Computed values

IrP₃O₉ in P1̄
functional: r²SCAN
calculated density: 3.93 g/cm3
E_compound − E_competing phases: -35 meV atom⁻¹
cohesive energy (E_coh): 5.24 eV/atom

Ba₂ZnAs₂ in Ibam
functional: GGA-PBEsol
calculated density: 5.51 g/cm3
E_compound − E_competing phases: -55 meV atom⁻¹

InAlN2 in Pna21
functional: r²SCAN
calculated density: 5.55 g/cm3
E_compound − E_competing phases: 14 meV atom⁻¹
cohesive energy (E_coh): 4.74 eV/atom

trimolybdenum phosphide (Mo₃P) in I4̄2m
functional: r²SCAN
calculated density: 9.16 g/cm3
cohesive energy (E_coh): 5.43 eV/atom
total density of states (TDOS) at EF: 0.705 per eV per atom
measured: density = 9.07 g/cm³ (α-V3S type, 298 K)

Sr₂Zn₂As₃ in C2/m
functional: r2SCAN+rVV10
calculated density: 5.33 g/cm3
E_compound − E_competing phases: -2 meV atom⁻¹
cohesive energy (E_coh): 3.31 eV/atom

Ag₂AlBSe₄ in I4̄
functional: r2SCAN+rVV10
calculated density: 5.49 g/cm3
E_compound − E_competing phases: 33 meV atom⁻¹
cohesive energy (E_coh): 3.81 eV/atom

Nb4O5 in P42/nmc
functional: r²SCAN
calculated density: 7.02 g/cm3
E_compound − E_competing phases: 14 meV atom⁻¹
cohesive energy (E_coh): 6.85 eV/atom

IrSb in P6₃/mmc
functional: r²SCAN
calculated density: 13.33 g/cm3
E_compound − E_competing phases: 97 meV atom⁻¹
cohesive energy (E_coh): 5.04 eV/atom
total density of states (TDOS) at EF: 0.45 per eV per atom

AgAlCr4Se8 in F-43m
functional: r²SCAN
calculated density: 5.38 g/cm3
E_compound − E_competing phases: -15 meV atom⁻¹
cohesive energy (E_coh): 3.72 eV/atom

BaAu5 in P6/mmm
functional: revTPSS
calculated density: 14.45 g/cm3
total density of states (TDOS) at EF: 0.45 per eV per atom

Nd₂AgSe in Cmcm
functional: r2SCAN+rVV10
calculated density: 7.38 g/cm3
E_compound − E_competing phases: 12 meV atom⁻¹
total density of states (TDOS) at EF: 0.58 per eV per atom

CaNi47Cu16 in I4/mmm
functional: r²SCAN
calculated density: 9.09 g/cm3
E_compound − E_competing phases: 91 meV atom⁻¹
cohesive energy (E_coh): 4.34 eV/atom
total density of states (TDOS) at EF: 0.79 per eV per atom

Sc₃SeS₃ in I4₁32
functional: r2SCAN+rVV10
calculated density: 3.52 g/cm3
E_compound − E_competing phases: 50 meV atom⁻¹
cohesive energy (E_coh): 5.64 eV/atom
total density of states (TDOS) at EF: 0.38 per eV per atom

Sc₂InS in R3̄m
functional: r2SCAN+rVV10
calculated density: 4.76 g/cm3
E_compound − E_competing phases: 28 meV atom⁻¹
cohesive energy (E_coh): 4.88 eV/atom
total density of states (TDOS) at EF: 0.49 per eV per atom

Co₈GaB₁₅O₃₂ in P1
functional: r2SCAN+U
calculated density: 4.46 g/cm3
E_compound − E_competing phases: 75 meV atom⁻¹

Li2CuSb in F-43m
functional: r2SCAN+rVV10
calculated density: 5.36 g/cm3
E_compound − E_competing phases: 32 meV atom⁻¹
cohesive energy (E_coh): 3.01 eV/atom